Computed values

[r2SCAN+rVV10] (111) vacancy-ordered double perovskite potassium hexachloropalladate surface (space group Fm-3m): ionisation energy I at the semilocal level = 7.09 eV, electron affinity at the semilocal level = 5.77 eV
[r²SCAN] zircon-type titanium orthosilicate: heat of formation = -3.06 eV/atom
[band alignment in G0W0 (on r2SCAN's bands)] (0001) KAs4O6I surface (space group P6/mmm): ionisation energy of the most stable surface (G₀W₀) = 7.33 eV, G0W0 electron affinity = 2.81 eV
[r²SCAN] K2Ag2GeS4 (space group Fddd): D_calc = 3.66 g/cm³, E_hull (compound itself excluded from the hull) = -16 meV/atom, cohesive energy (E_coh) = 3.37 eV/atom
[PBEsol] HfO2: monoclinic HfO2 with 4 O added, structure 9d4b58: energy relative to the initial configuration = 0.32 eV
[r2SCAN+rVV10] Cd3PCl3 (space group Pm-3m): heat of formation = -0.92 eV/atom
[HSE06] BaPd(BO3)2 (space group R-3): calculated minimum direct band gap = 3.49 eV
[r²SCAN] MgRh6As4 (space group P-6m2): D_calc = 9.38 g/cm³, E_hull (compound itself excluded from the hull) = 26 meV/atom, cohesive energy (E_coh) = 4.73 eV/atom, N(E_F) = 0.45 per eV per atom